First-principles data

Calculations on a surface Ti atom (bonded to 8 Si, and to C of the adsorbate; 0.1 Å below the adsorbate-free surface's top heavy atom; one of 2 alike) beside reacted CF2 (split into CF (on Si and Ti) and F (on Ti)) on bare C54-TiSi2(001) (coverage 0.64 per nm²) with r2SCAN on r2SCAN+rVV10 geometries (remark: the thin slab distorts; the surface is metastable, as it has a lower form; other products may be lower) yield a Bader charge of Ti (ground state) of 1.28 e, a Bader charge of Ti (with the core hole, counting its charge) of 0.88 e and a range of the initial-state Ti 2p3/2 shifts over the like atoms (highest less lowest) of 0.05 eV.